Calculated properties

compound	system	functional	remark	result
rutile TiO₂	(110) epi layer, imposed strain = 25% of the fully clamped value on IrO₂, sp. gr. P42/mnm	DFT (LDA)	not checked against measurements	strain energy relative to the stress-free cell 13.2 meV per formula unit; mean in-plane stress (positive if tensile) 3.7 GPa; strain imposed on the film's plane through the basal lattice constant (positive if tensile) -0.61 %; strain imposed on the film's plane through lattice constant c (positive if tensile) 1.89 %
bulk Si (Fd-3m) containing Te_Si defects at a site fraction of 0.781% (3.9×10²⁰ cm⁻³)	neutral dopants arranged periodically, fixed undoped r2SCAN cell, without spin-orbit interaction	TASK on r²SCAN geometries	not checked against measurements	Fermi level above the conduction band edge (undoped host with as many electrons in rigid bands) 0.247 eV; density of states at the Fermi level (undoped host with as many electrons in rigid bands) 5.8e+21 per eV per cm³
H-terminated 4H-SiC(0001̄)	reaction SiH4(g) + H* → SiH3* + H2(g) (exchange with a surface group; the molecule's Si atom gives one of its own H atoms to the leaving group, and takes the surface's) at a surface C atom, lateral cell size 0.98 nm²	r²SCAN+rVV10	-	change in the cell's outward dipole (after the step, with any gaseous product gone, from the surface before the step) -0.20 e Å
pseudomorphic Ni overlayer on Pd(110)	-	RPBE	the same calculation in r2SCAN+rVV10 missed its lab check on wetting; the slab's magnetism may be an artefact	energy per atom to add monolayer 2 from the unstrained bulk metal 0.52 eV; energy per atom to bury the first monolayer under the substrate's top layer -0.01 eV